Calculated properties

DFT (r2SCAN) gives a (010) slab of orthorhombic CaAlO(BO₃) (#37) (outermost layer O, subsurface Ca) an ESS − EV (filled surface states) of 0.12 eV and a mean tensile surface stress (τ11 + τ22)/2 of 0.1 N/m.

DFT (r2SCAN) gives the (100) calcium ferrite-type SrIn₂O₄ surface (outermost layer Sr, subsurface O) an ESS − EV (filled surface states) of 0.36 eV, an offset of the empty surface band minimum below the bulk CBM of 0.17 eV and a mean tensile surface stress (τ11 + τ22)/2 of 0.1 N/m.

DFT (r2SCAN) predicts that the (100) orthorhombic perovskite KCdF₃ surface (outermost layer 2 F, subsurface K) has an ESS − EV (filled surface states) of 0.17 eV and a mean tensile surface stress (τ11 + τ22)/2 of 0.1 N/m.

DFT (r2SCAN) predicts that the (001) surface of Na2TiGeO5 (P4/nmm) (ending in half a plane of Na over O) has an ESS − EV (filled surface states) of 0.14 eV and a mean tensile surface stress (τ11 + τ22)/2 of -0.1 N/m.

DFT (r2SCAN) gives the (111) monoclinic CaO₂ surface (#15) (outermost layer O, subsurface Ca, O and O) an ESS − EV (filled surface states) of 0.52 eV and a mean tensile surface stress (τ11 + τ22)/2 of 1.3 N/m.

DFT (r2SCAN) predicts that the (10-1) surface of YTa3N6 (P21/m) (ending in N over Ta) has an ESS − EV (filled surface states) of 0.31 eV and a mean tensile surface stress (τ11 + τ22)/2 of 0.3 N/m.

DFT (r2SCAN) gives the (10-1) monoclinic Na₄P₄O₈N₄H₄·2H₂O surface (#15) (outermost layer H, subsurface H, NaO and O) an ESS − EV (filled surface states) of 0.20 eV and a mean tensile surface stress (τ11 + τ22)/2 of 0.5 N/m.

DFT (r2SCAN) predicts that the (10-1) monoclinic Sr₂DyRuO₆ surface (#14) (outermost layer O, subsurface O and O) (remark: 4f levels left out) has an ESS − EV (filled surface states) of 0.17 eV and a mean tensile surface stress (τ11 + τ22)/2 of 0.7 N/m.

DFT (r2SCAN) predicts that the (001) surface of theta-Al2O3 (C2/m) (ending in O over Al) has an ESS − EV (filled surface states) of 1.53 eV, an offset of the empty surface band minimum below the bulk CBM of 0.32 eV and a mean tensile surface stress (τ11 + τ22)/2 of -1.0 N/m.

r2SCAN+U predicts that the (210) tetragonal CoSb₂O₄ surface (#84) (outermost layer a half layer of Co, subsurface SbO₂) has an ESS − EV (filled surface states) of 0.23 eV and a mean tensile surface stress (τ11 + τ22)/2 of 0.1 N/m.

DFT (r2SCAN) gives the (101) tetragonal Hf₃Ni₄Sb₄ surface (#121) (outermost layer a half layer of Sb, subsurface Ni) an ESS − EV (filled surface states) of 0.35 eV, an offset of the empty surface band minimum below the bulk CBM of 0.26 eV and a mean tensile surface stress (τ11 + τ22)/2 of 1.3 N/m.

DFT (r2SCAN) gives the (130) orthorhombic Ba₂Nb₂O₇ surface (#36) (outermost layer O, subsurface O and Ba) an ESS − EV (filled surface states) of 0.48 eV and a mean tensile surface stress (τ11 + τ22)/2 of 0.4 N/m.